Calculated properties

When the band of the O-H stretch of OH bonded to Hf and Sn (one mode per cell) at the reacting site after the step Sn-O-H* + HfCl4 → Sn-O-HfCl3* + HCl (earlier: SnCl4 binds at O-H and loses Cl as HCl, then H2O replaces the grafted group's Cl with OH, releasing HCl (three times)) on α-cristobalite SiO2(101) with 4.9 single silanols per nm² (1.6 nm² cell) is calculated with PBEsol (remark: not checked against measurements; the product may have lower forms; rough, from few k-points), the sum of the two in-plane components of the infrared intensity per cell is 100 km/mol.